Q: What does r2SCAN meta-GGA give for triclinic Li₂(UO₂)₃(P₂O₇)₂ (P1̄, triclinic)?
A: The electron density-of-states effective mass is 35 m_0, the N_c at room temperature is 5.3e+21 cm^-3, the E_CB2 − E_CB1 is 0.01 eV, the hole effective mass m_h* is 7.1 m_0, the effective hole mass for density of states calculations is 8.0 m_0 and the hole effective density of states (Nv) at room temperature is 5.7e+20 cm^-3.

Task: estimate the r2SCAN meta-GGA result for rhombohedral K₂Na₃Pb (R3̄m, rhombohedral).
Answer: spectral reflectance R(λ) at 450 nm 58 %, spectral reflectance R(λ) at 550 nm 64 %, spectral reflectance R(λ) at 633 nm 63 % and spectral reflectance R(λ) at 650 nm 63 %

Task: estimate the HSE06 hybrid DFT result for orthorhombic Mg₂MnO₃ (Immm, orthorhombic).
Answer: maximum absolute local magnetic moment on Mn (atomic-sphere integration) 4.19 μ_B

Q: What does r2SCAN meta-GGA give for NaPdPS4 (I4/mcm)?
A: The shear modulus μ is 13.3 GPa, the elastic modulus is 33.6 GPa, the Poisson ratio is 0.26, the density is 2.87 g/cm³, the inverse volume compressibility is 18.2 GPa and the universal anisotropy is 4.3.

Task: estimate the HSE06 hybrid DFT result for orthorhombic CuSeCl (Cmce, orthorhombic).
Answer: calculated smallest direct band-gap energy E_g,dir 1.09 eV

Task: estimate the r2SCAN meta-GGA result for monoclinic BaSr₄Ni (C2/c, monoclinic).
Answer: incompressibility 12 GPa

Q: What does r2SCAN+rVV10 give for Cs2K2SI2 (I4/mmm)?
A: The V/N is 48.0 Å3/atom.

Q: What does r2SCAN meta-GGA give for monoclinic Sr₂GdNbO₆ (P2₁/c, monoclinic)?
A: The stiffness coefficient c44 is 76.0 GPa, the stiffness coefficient c55 is 66.8 GPa, the stiffness coefficient c66 is 81.9 GPa, the stiffness coefficient c15 is -1.5 GPa, the stiffness coefficient c25 is 8.4 GPa and the stiffness coefficient c35 is -9.8 GPa.

Task: estimate the r2SCAN+U result for NaCu2CmF8 (I422).
Answer: magnitude of e²qQ/h at the Cu site 85.4 MHz, highest nuclear quadrupole resonance frequency of copper 42.7 MHz, V_zz(F) 8.04 ×10²¹ V/m² and η_Q(F) 0.37

Q: What does r2SCAN meta-GGA give for AgCuCdSiS4 (I-4)?
A: The minimum Si–S interatomic distance is 2.14 angstrom, the minimum Cu–S interatomic distance is 2.30 angstrom, the minimum Ag–S interatomic distance is 2.53 angstrom and the minimum Cd–S interatomic distance is 2.57 angstrom.

Task: estimate the r2SCAN+U shifted to the HSE06 gap result for tetragonal SrLaMo₂O₈ (I4̄, tetragonal).
Answer: index of refraction at 589 nm for light polarized perpendicular to the c-axis 2.12 and refractive index n in the crystallographic c direction at λ = 589 nm 1.96

Q: What does r2SCAN meta-GGA give for NaV2SbO8 (C2/m)?
A: The r2SCAN-calculated gap in the absence of spin-orbit effects is 3.06 eV.

Q: What does r2SCAN+rVV10 give for cubic NiTh₆Cl₁₅ (Im3̄m, cubic)?
A: The magnetisation μ_0M is 0.017 T and the spin polarisation at the Fermi level is 97 %.

Task: estimate the r2SCAN+rVV10 result for hexagonal CrW₃S₈ (P6̄m2, hexagonal).
Answer: mean Bader charge on chromium atoms 1.30 e, mean Bader charge on tungsten atoms 1.45 e and mean Bader charge on sulfur atoms -0.71 e

Task: estimate the r2SCAN shifted to the HSE06 gap result for monoclinic K₂Ce(NO₃)₆ (P2₁/c, monoclinic).
Answer: refractive index at 589 nm at 57° to the c axis 1.81, n(589 nm) at 25° from the a axis 1.85 and n_b(589 nm) 1.87
Experiment gives K2Ce(NO3)6 (phase not stated) a refractive index of 1.681 (at 589 nm, middle principal value).

Q: What does r2SCAN+U shifted to the HSE06 gap give for hexagonal Rb₂USi₃O₉ (P6₃/m, hexagonal)?
A: The direct absorption onset at α = 1 μm⁻¹ is 5.24 eV, the calculated E_onset − E_g is 1.69 eV, the direct absorption onset at α = 10 μm⁻¹ is 6.22 eV, the 589 nm absorption coefficient due to k-conserving transitions is 0.00 per μm and the maximum theoretical PV efficiency for a 0.5-micrometer-thick absorber (direct absorption only) is 0.0 %.